Relaxed structures from a DFT study of As on Ga's site at the P core of the Lomer edge dislocation in GaP (F-43m)

They can include metastable forms and reference structures, such as a clean host or a free molecule. Learned potentials proposed many of the starting structures, and made any amorphous part.

The defect in the dipole's cell (AsGa279P280), relaxed in r2SCAN:
560
Lattice="19.1433 -19.3605 -1.9294 19.1434 19.3605 1.9258 0 0 15.4207" pbc="T T T"
Ga 19.165 -17.304 -0.003
P 17.359 -15.872 -0.006
P 21.181 -15.924 -0.003
Ga 19.649 -11.779 -0.002
Ga 23.49 -11.81 -0.002
Ga 15.899 -11.686 -0.004
Ga 12.089 -11.579 -0.011
P 25.49 -10.461 -0.002
P 21.588 -10.395 -0.002
P 10.208 -10.262 -0.002
P 14.035 -10.322 0.015
P 17.809 -10.348 -0.001
Ga 8.297 -6.42 0.002
Ga 12.119 -6.419 0.001
Ga 15.867 -6.322 0.004
Ga 19.592 -6.227 -0.001
Ga 23.452 -6.209 0.002
Ga 27.381 -6.127 0
Ga 31.323 -6.127 0
P 10.208 -5.165 0.001
P 6.462 -5.029 0.002
P 13.955 -5.029 0
P 17.653 -4.851 0.001
P 21.468 -4.832 0
P 25.358 -4.768 0.006
P 33.345 -4.768 0.006
P 29.352 -4.655 0.004
Ga 8.997 -1.191 0
Ga 11.419 -1.191 -0.001
Ga 5.325 -0.794 0
Ga 15.091 -0.793 -0.002
Ga 1.47 -0.718 0.001
Ga 18.947 -0.718 -0.002
Ga 22.834 -0.673 -0.003
Ga 35.87 -0.672 -0.004
Ga 26.79 -0.58 -0.009
Ga 31.914 -0.579 -0.009
P 29.35 4.199 1.607
P 18.786 -18.65 1.925
Ga 21.385 -14.558 1.925
Ga 17.56 -14.517 1.926
P 23.398 -13.207 1.925
P 19.524 -13.148 1.925
P 15.8 -13.008 1.926
Ga 10.208 -8.972 1.926
Ga 14.052 -9.001 1.926
Ga 17.818 -9.006 1.925
Ga 21.596 -9.003 1.925
Ga 25.484 -9.028 1.925
P 8.275 -7.715 1.927
P 12.141 -7.714 1.926
P 15.93 -7.65 1.925
P 19.684 -7.599 1.925
P 23.529 -7.617 1.926
P 27.418 -7.566 1.926
Ga 10.208 -3.883 1.926
Ga 6.579 -3.719 1.927
Ga 13.838 -3.718 1.926
Ga 17.465 -3.489 1.925
Ga 21.289 -3.453 1.926
Ga 25.235 -3.358 1.932
Ga 33.469 -3.358 1.932
Ga 29.352 -3.209 1.928
P 8.452 -2.431 1.927
P 11.963 -2.431 1.925
P 4.919 -2.132 1.927
P 15.497 -2.132 1.925
P 19.285 -2.07 1.925
P 23.147 -2.032 1.927
P 35.556 -2.031 1.926
P 27.163 -1.9 1.938
P 31.541 -1.9 1.938
Ga 7.859 1.829 1.927
Ga 12.558 1.829 1.926
Ga 3.884 2.01 1.927
Ga 16.533 2.01 1.925
Ga 20.394 2.056 1.925
Ga 24.184 2.118 1.919
Ga 34.519 2.119 1.917
Ga 27.735 2.625 1.858
Ga 30.967 2.627 1.859
P 10.208 2.981 1.926
P 5.988 3.327 1.927
P 14.428 3.327 1.926
P 18.379 3.436 1.925
P 22.201 3.488 1.921
P 25.766 3.773 1.905
P 32.937 3.774 1.904
Ga 8.268 7.412 1.927
Ga 12.149 7.411 1.927
Ga 16.07 7.55 1.927
Ga 19.911 7.581 1.926
Ga 23.662 7.674 1.924
Ga 27.472 7.78 1.916
P 10.209 8.878 1.927
P 14.07 8.899 1.927
P 17.973 8.965 1.927
P 21.751 9.012 1.927
P 25.526 9.037 1.943
Ga 23.693 13.038 1.932
Ga 19.968 13.133 1.928
Ga 16.108 13.151 1.931
P 18.092 14.529 1.928
P 21.907 14.509 1.929
P 14.035 -10.322 3.836
Ga 15.867 -6.322 3.847
P 17.653 -4.851 3.85
Ga 19.166 -17.306 3.854
P 17.359 -15.873 3.857
P 21.181 -15.925 3.853
Ga 19.649 -11.78 3.852
Ga 23.49 -11.81 3.852
Ga 15.899 -11.686 3.855
Ga 12.089 -11.578 3.863
P 25.49 -10.462 3.852
P 21.587 -10.395 3.852
P 10.208 -10.262 3.855
P 17.809 -10.348 3.851
Ga 8.297 -6.419 3.852
Ga 12.119 -6.419 3.851
Ga 19.592 -6.226 3.851
Ga 23.453 -6.208 3.852
Ga 27.382 -6.124 3.852
Ga 31.322 -6.125 3.852
P 10.208 -5.165 3.852
P 6.462 -5.029 3.853
P 13.955 -5.029 3.851
P 21.469 -4.831 3.852
P 25.359 -4.768 3.852
P 33.345 -4.768 3.852
P 29.352 -4.65 3.852
Ga 8.997 -1.191 3.854
Ga 11.419 -1.191 3.853
Ga 5.324 -0.794 3.854
Ga 15.092 -0.793 3.852
Ga 1.468 -0.717 3.854
Ga 18.949 -0.717 3.852
Ga 22.838 -0.666 3.852
Ga 35.865 -0.665 3.851
Ga 26.814 -0.501 3.852
Ga 31.89 -0.501 3.852
P 7.425 0.512 3.854
P 12.991 0.512 3.853
P 3.518 0.662 3.855
P 16.898 0.663 3.852
P 20.774 0.711 3.852
P 24.66 0.797 3.853
P 34.044 0.798 3.851
P 28.238 1.417 3.852
P 30.467 1.417 3.852
Ga 10.208 4.447 3.854
Ga 6.147 4.71 3.855
Ga 14.27 4.71 3.854
Ga 18.176 4.803 3.853
Ga 22.002 4.842 3.853
As 29.356 4.998 3.853
Ga 25.69 5.054 3.852
Ga 33.016 5.056 3.852
P 8.246 5.965 3.854
P 12.171 5.965 3.854
P 16.162 6.153 3.854
P 20.037 6.212 3.853
P 23.762 6.352 3.853
P 27.54 6.459 3.852
P 31.168 6.463 3.852
Ga 10.209 10.324 3.854
Ga 14.076 10.332 3.854
Ga 17.965 10.356 3.854
Ga 21.743 10.354 3.853
Ga 25.508 10.359 3.853
P 16.031 11.743 3.856
P 23.63 11.71 3.853
P 12.142 11.794 3.855
P 19.875 11.761 3.854
Ga 18.272 15.907 3.855
Ga 22.095 15.872 3.854
P 20.275 17.291 3.854
P 18.789 -18.654 5.781
Ga 21.397 -14.558 5.781
Ga 17.584 -14.513 5.784
P 23.406 -13.207 5.78
P 19.543 -13.145 5.782
P 15.838 -12.998 5.789
Ga 10.208 -8.968 5.786
Ga 14.054 -8.997 5.758
Ga 17.82 -9.004 5.777
Ga 21.597 -9.003 5.778
Ga 25.485 -9.028 5.778
P 8.274 -7.712 5.777
P 12.142 -7.712 5.776
P 15.934 -7.646 5.767
P 19.687 -7.597 5.777
P 23.53 -7.616 5.777
P 27.418 -7.566 5.778
Ga 10.208 -3.884 5.779
Ga 6.578 -3.719 5.779
Ga 13.839 -3.719 5.778
Ga 17.466 -3.488 5.776
Ga 21.289 -3.454 5.778
Ga 25.235 -3.358 5.771
Ga 33.469 -3.358 5.771
Ga 29.352 -3.209 5.775
P 8.452 -2.432 5.781
P 11.964 -2.432 5.779
P 4.918 -2.133 5.781
P 15.498 -2.132 5.779
P 19.285 -2.07 5.778
P 23.148 -2.031 5.778
P 35.556 -2.031 5.777
P 27.163 -1.9 5.765
P 31.541 -1.9 5.765
Ga 7.859 1.827 5.782
Ga 12.558 1.827 5.781
Ga 3.884 2.008 5.782
Ga 16.533 2.008 5.78
Ga 20.394 2.054 5.781
Ga 24.184 2.117 5.787
Ga 34.519 2.119 5.785
Ga 27.734 2.624 5.846
Ga 30.968 2.626 5.844
P 10.208 2.98 5.781
P 5.988 3.326 5.782
P 14.428 3.325 5.781
P 18.379 3.435 5.782
P 22.2 3.486 5.785
P 25.766 3.772 5.8
P 32.937 3.774 5.799
Ga 8.268 7.411 5.781
Ga 12.149 7.411 5.781
Ga 16.071 7.55 5.781
Ga 19.912 7.58 5.78
Ga 23.662 7.674 5.782
Ga 27.472 7.78 5.789
P 10.209 8.878 5.781
P 14.07 8.899 5.781
P 17.973 8.964 5.781
P 21.752 9.012 5.779
P 25.526 9.037 5.763
Ga 23.693 13.038 5.774
Ga 19.968 13.134 5.78
Ga 16.108 13.152 5.781
P 18.091 14.529 5.78
P 21.906 14.509 5.778
P 29.35 4.199 6.098
Ga 19.172 -17.308 7.709
P 17.368 -15.875 7.71
P 21.186 -15.925 7.708
Ga 19.66 -11.775 7.708
Ga 23.495 -11.809 7.707
Ga 15.915 -11.67 7.713
Ga 12.167 -11.471 7.732
P 25.493 -10.46 7.706
P 21.596 -10.392 7.707
P 17.826 -10.338 7.709
P 10.208 -10.246 7.717
P 14.098 -10.242 7.716
Ga 8.294 -6.417 7.704
Ga 12.123 -6.417 7.703
Ga 15.87 -6.319 7.695
Ga 19.594 -6.226 7.704
Ga 23.454 -6.208 7.702
Ga 27.381 -6.126 7.704
Ga 31.323 -6.127 7.704
P 10.208 -5.166 7.705
P 6.459 -5.028 7.706
P 13.957 -5.028 7.704
P 17.656 -4.849 7.701
P 21.47 -4.831 7.704
P 25.359 -4.767 7.698
P 33.345 -4.768 7.698
P 29.352 -4.654 7.7
Ga 8.997 -1.195 7.71
Ga 11.419 -1.195 7.709
Ga 5.325 -0.796 7.71
Ga 15.091 -0.796 7.708
Ga 1.471 -0.722 7.71
Ga 18.946 -0.722 7.708
Ga 22.833 -0.674 7.708
Ga 35.87 -0.673 7.707
Ga 26.79 -0.58 7.713
Ga 31.914 -0.58 7.713
P 7.426 0.509 7.71
P 12.989 0.509 7.709
P 3.52 0.66 7.71
P 16.896 0.661 7.708
P 20.771 0.706 7.708
P 24.661 0.78 7.711
P 34.043 0.78 7.71
P 28.234 1.287 7.725
P 30.472 1.289 7.725
Ga 10.208 4.447 7.709
Ga 6.152 4.71 7.71
Ga 14.265 4.709 7.708
Ga 18.163 4.802 7.709
Ga 21.977 4.847 7.712
Ga 25.661 5.093 7.725
Ga 33.042 5.093 7.724
P 8.248 5.965 7.709
P 12.169 5.965 7.709
P 16.154 6.154 7.709
P 20.017 6.215 7.71
P 23.722 6.362 7.716
Ga 10.209 10.324 7.708
Ga 14.075 10.332 7.707
Ga 17.963 10.357 7.707
Ga 21.74 10.356 7.705
Ga 25.506 10.363 7.685
P 16.03 11.744 7.706
P 23.626 11.714 7.694
P 12.142 11.795 7.707
P 19.873 11.763 7.706
Ga 18.271 15.907 7.707
Ga 22.094 15.872 7.704
P 20.274 17.291 7.706
P 27.41 6.583 7.762
P 31.293 6.583 7.761
Ga 29.351 5.426 7.961
P 18.791 -18.656 9.636
Ga 21.399 -14.557 9.635
Ga 17.586 -14.512 9.635
P 23.408 -13.205 9.635
P 19.546 -13.143 9.635
P 15.839 -12.998 9.636
Ga 17.83 -8.997 9.635
Ga 21.603 -9 9.633
Ga 25.487 -9.028 9.634
Ga 10.208 -8.947 9.636
Ga 14.085 -8.944 9.636
P 8.269 -7.698 9.637
P 12.147 -7.698 9.636
P 15.963 -7.613 9.635
P 19.695 -7.592 9.634
P 23.534 -7.614 9.632
P 27.419 -7.566 9.632
Ga 10.208 -3.89 9.636
Ga 6.577 -3.723 9.637
Ga 13.839 -3.723 9.636
Ga 17.461 -3.496 9.635
Ga 21.284 -3.459 9.635
Ga 25.222 -3.383 9.633
Ga 33.482 -3.383 9.633
Ga 29.352 -3.235 9.634
P 8.452 -2.437 9.637
P 11.964 -2.437 9.636
P 4.92 -2.135 9.637
P 15.497 -2.135 9.635
P 19.281 -2.076 9.635
P 23.143 -2.04 9.634
P 35.56 -2.04 9.634
P 27.151 -1.944 9.634
P 31.553 -1.944 9.633
Ga 7.86 1.827 9.637
Ga 12.556 1.827 9.636
Ga 3.887 2.007 9.638
Ga 16.529 2.007 9.636
Ga 20.388 2.052 9.636
Ga 24.175 2.111 9.638
Ga 34.53 2.112 9.637
P 10.208 2.98 9.637
P 5.991 3.326 9.637
P 14.426 3.325 9.636
P 18.374 3.435 9.636
P 22.193 3.485 9.638
P 25.76 3.762 9.643
P 32.945 3.763 9.642
Ga 8.27 7.412 9.636
Ga 12.147 7.412 9.636
Ga 16.065 7.551 9.636
Ga 19.901 7.585 9.636
Ga 23.645 7.69 9.64
P 10.208 8.879 9.636
P 14.067 8.9 9.635
P 17.964 8.968 9.636
P 21.734 9.022 9.637
P 25.462 9.118 9.643
Ga 23.691 13.041 9.622
Ga 19.966 13.134 9.633
Ga 16.107 13.152 9.631
P 18.09 14.53 9.633
P 21.904 14.511 9.629
Ga 27.694 2.553 9.653
Ga 31.011 2.553 9.653
P 29.353 4.079 9.743
Ga 27.393 7.89 9.659
Ga 12.167 -11.471 11.54
Ga 19.172 -17.308 11.562
P 17.368 -15.874 11.561
P 21.186 -15.925 11.562
Ga 19.661 -11.774 11.562
Ga 23.495 -11.808 11.563
Ga 15.915 -11.67 11.559
P 25.494 -10.459 11.563
P 21.597 -10.39 11.562
P 17.826 -10.338 11.562
P 10.208 -10.246 11.556
P 14.098 -10.242 11.556
Ga 8.294 -6.417 11.57
Ga 12.122 -6.417 11.569
Ga 15.869 -6.319 11.576
Ga 19.592 -6.227 11.565
Ga 23.449 -6.215 11.563
Ga 27.379 -6.133 11.563
Ga 31.325 -6.133 11.563
P 10.208 -5.166 11.568
P 6.46 -5.028 11.569
P 13.957 -5.027 11.567
P 17.655 -4.849 11.569
P 21.468 -4.833 11.564
P 25.354 -4.779 11.563
P 33.35 -4.779 11.563
P 29.352 -4.665 11.563
Ga 8.997 -1.196 11.564
Ga 11.419 -1.196 11.563
Ga 5.326 -0.797 11.565
Ga 15.09 -0.796 11.563
Ga 1.473 -0.723 11.565
Ga 18.944 -0.723 11.563
Ga 22.83 -0.678 11.563
Ga 35.873 -0.677 11.562
Ga 26.78 -0.599 11.563
Ga 31.924 -0.599 11.562
P 7.427 0.509 11.565
P 12.989 0.509 11.563
P 3.521 0.66 11.565
P 16.895 0.66 11.563
P 20.769 0.704 11.563
P 24.658 0.774 11.563
P 34.046 0.775 11.562
P 28.23 1.26 11.562
P 30.475 1.26 11.562
Ga 10.208 4.447 11.564
Ga 6.153 4.71 11.565
Ga 14.264 4.71 11.563
Ga 18.162 4.803 11.563
Ga 21.975 4.848 11.563
Ga 25.662 5.092 11.563
Ga 33.042 5.092 11.562
Ga 29.352 5.399 11.562
P 8.249 5.966 11.564
P 12.168 5.966 11.564
P 16.152 6.155 11.564
P 20.015 6.217 11.564
P 23.722 6.362 11.563
P 27.411 6.583 11.563
P 31.293 6.584 11.562
Ga 10.209 10.324 11.563
Ga 14.074 10.333 11.563
Ga 17.957 10.36 11.562
Ga 21.73 10.364 11.563
Ga 25.475 10.417 11.563
P 16.026 11.746 11.561
P 23.597 11.748 11.563
P 12.141 11.795 11.561
P 19.864 11.768 11.563
Ga 18.276 15.902 11.563
Ga 22.099 15.864 11.563
P 20.279 17.285 11.563
P 29.353 4.079 13.382
P 18.788 -18.652 13.491
Ga 21.397 -14.557 13.49
Ga 17.584 -14.512 13.487
P 23.406 -13.206 13.49
P 19.543 -13.144 13.489
P 15.838 -12.998 13.482
Ga 10.208 -8.968 13.488
Ga 14.054 -8.997 13.514
Ga 17.82 -9.004 13.494
Ga 21.597 -9.002 13.493
Ga 25.485 -9.028 13.492
P 8.274 -7.712 13.497
P 12.142 -7.712 13.496
P 15.934 -7.646 13.504
P 19.687 -7.597 13.493
P 23.53 -7.615 13.494
P 27.418 -7.566 13.493
Ga 10.208 -3.884 13.494
Ga 6.578 -3.719 13.496
Ga 13.838 -3.719 13.494
Ga 17.464 -3.489 13.495
Ga 21.285 -3.458 13.492
Ga 25.222 -3.382 13.492
Ga 33.482 -3.382 13.492
Ga 29.352 -3.234 13.49
P 8.452 -2.432 13.494
P 11.964 -2.432 13.493
P 4.919 -2.133 13.495
P 15.497 -2.132 13.492
P 19.284 -2.071 13.493
P 23.144 -2.039 13.491
P 35.559 -2.039 13.491
P 27.151 -1.944 13.491
P 31.553 -1.943 13.491
Ga 7.86 1.827 13.492
Ga 12.556 1.827 13.491
Ga 3.887 2.008 13.493
Ga 16.53 2.008 13.49
Ga 20.388 2.052 13.489
Ga 24.175 2.111 13.488
Ga 34.53 2.112 13.486
Ga 27.694 2.553 13.472
Ga 31.011 2.553 13.471
P 10.208 2.981 13.492
P 5.991 3.326 13.492
P 14.426 3.326 13.491
P 18.374 3.436 13.491
P 22.193 3.485 13.489
P 25.76 3.762 13.482
P 32.945 3.763 13.482
Ga 8.27 7.413 13.492
Ga 12.147 7.412 13.492
Ga 16.065 7.552 13.491
Ga 19.9 7.586 13.49
Ga 23.645 7.691 13.486
Ga 27.393 7.89 13.466
P 10.208 8.88 13.492
P 14.066 8.901 13.492
P 17.963 8.97 13.491
P 21.734 9.023 13.49
P 25.462 9.118 13.483
Ga 23.691 13.041 13.504
Ga 16.111 13.145 13.492
Ga 19.968 13.133 13.494
P 18.092 14.528 13.493
P 21.905 14.511 13.498
Ga 29.352 5.426 15.164
P 7.426 0.512 15.42
P 12.99 0.512 15.419
P 3.519 0.662 15.421
P 16.896 0.663 15.419
P 20.772 0.709 15.418
P 24.661 0.78 15.415
P 34.043 0.781 15.414
P 28.234 1.287 15.4
P 30.471 1.289 15.4
Ga 10.208 4.448 15.419
Ga 6.152 4.71 15.42
Ga 14.265 4.71 15.418
Ga 18.163 4.803 15.418
Ga 21.976 4.848 15.414
Ga 25.661 5.093 15.4
Ga 33.043 5.094 15.4
P 8.248 5.966 15.42
P 12.169 5.966 15.419
P 16.154 6.154 15.419
P 20.017 6.216 15.417
P 23.722 6.362 15.409
P 27.41 6.583 15.363
P 31.293 6.584 15.363
Ga 10.209 10.324 15.421
Ga 14.076 10.332 15.421
Ga 17.963 10.357 15.422
Ga 21.74 10.356 15.422
Ga 25.506 10.363 15.441
P 16.03 11.745 15.423
P 23.626 11.714 15.432
P 12.142 11.794 15.422
P 19.873 11.763 15.422
Ga 18.275 15.903 15.421
Ga 22.096 15.871 15.423
P 20.276 17.29 15.421
